Simulation summary

Calculations on Sr5Ta4O15 (P-3c1) with r²SCAN yield a number of electrons in occupied 5d states per Ta atom of 2.4, a VBM-referenced center of mass of the occupied Ta 5d partial DOS of -3.24 eV, a number of electrons in occupied 2p states per O atom of 5.0 and a VBM-referenced center of mass of the occupied O 2p partial DOS of -1.84 eV.

Calculations on Cs₂TlLaF₆ (No. 14) with r²SCAN yield a number of electrons in occupied 5d states per La atom of 1.0, a VBM-referenced center of mass of the occupied La 5d partial DOS of -2.80 eV, a number of electrons in occupied 4f states per La atom of 0.2, a VBM-referenced center of mass of the occupied La 4f partial DOS of -2.11 eV, a number of electrons in occupied 2p states per F atom of 5.6 and a VBM-referenced center of mass of the occupied F 2p partial DOS of -2.26 eV.

Calculations on PuIn (P4/mmm) with r²SCAN yield a number of electrons in occupied 5p states per In atom of 1.7 and an indium 5p band centre (filled states only, Fermi level at zero) of -2.02 eV.

Calculations on Nb2Co7 (Fmmm) with r²SCAN yield a number of electrons in occupied 4d states per Nb atom of 4.4, a niobium 4d band centre (filled states only, Fermi level at zero) of -2.86 eV, a number of electrons in occupied 3d states per Co atom of 7.8 and a cobalt 3d band centre (filled states only, Fermi level at zero) of -2.73 eV.

Calculations on Ni2Te3O8 (C2/c) with r2SCAN+U yield a number of electrons in occupied 3d states per Ni atom of 8.2, a VBM-referenced center of mass of the occupied Ni 3d partial DOS of -2.56 eV, a number of electrons in occupied 5s states per Te atom of 1.4, a VBM-referenced center of mass of the occupied Te 5s partial DOS of -8.51 eV, a number of electrons in occupied 5p states per Te atom of 1.9 and a VBM-referenced center of mass of the occupied Te 5p partial DOS of -4.42 eV.

With r²SCAN, we obtain for Hf₂NiGe (No. 11) a number of electrons in occupied 5d states per Hf atom of 3.0, a hafnium 5d band centre (filled states only, Fermi level at zero) of -2.15 eV, a number of electrons in occupied 3d states per Ni atom of 8.7, a nickel 3d band centre (filled states only, Fermi level at zero) of -2.44 eV, a number of electrons in occupied 4s states per Ge atom of 1.3 and a germanium 4s band centre (filled states only, Fermi level at zero) of -9.24 eV.

With r²SCAN, we obtain for La2Y2Ru (C2/m) a number of electrons in occupied 4d states per Ru atom of 7.4 and a ruthenium 4d band centre (filled states only, Fermi level at zero) of -2.40 eV.

With r²SCAN, we obtain for Tl₃ReClF₆ (No. 127) a number of electrons in occupied 3p states per Cl atom of 5.4, a VBM-referenced center of mass of the occupied Cl 3p partial DOS of -2.92 eV, a number of electrons in occupied 2p states per F atom of 5.6 and a VBM-referenced center of mass of the occupied F 2p partial DOS of -5.05 eV.

Calculations on YCu₃Ga₂ (No. 194) with r²SCAN yield a number of electrons in occupied 4p states per Ga atom of 2.7 and a gallium 4p band centre (filled states only, Fermi level at zero) of -2.91 eV.

Calculations on Y₃Ir₂Ga₇ (No. 65) with r²SCAN yield a number of electrons in occupied 4d states per Y atom of 2.0, an yttrium 4d band centre (filled states only, Fermi level at zero) of -2.46 eV, a number of electrons in occupied 5d states per Ir atom of 8.1, an iridium 5d band centre (filled states only, Fermi level at zero) of -2.90 eV, a number of electrons in occupied 4s states per Ga atom of 1.1 and a gallium 4s band centre (filled states only, Fermi level at zero) of -6.63 eV.

Calculations on La₂CuZn₅ (No. 63) with r²SCAN yield a number of electrons in occupied 5d states per La atom of 2.8, a lanthanum 5d band centre (filled states only, Fermi level at zero) of -1.97 eV, a number of electrons in occupied 4f states per La atom of 0.2, a lanthanum 4f band centre (filled states only, Fermi level at zero) of -1.33 eV, a number of electrons in occupied 3d states per Cu atom of 9.7 and a copper 3d band centre (filled states only, Fermi level at zero) of -3.00 eV.

With r²SCAN, we obtain for TaV₂PtN (No. 123) a number of electrons in occupied 2p states per N atom of 4.1 and a nitrogen 2p band centre (filled states only, Fermi level at zero) of -6.42 eV.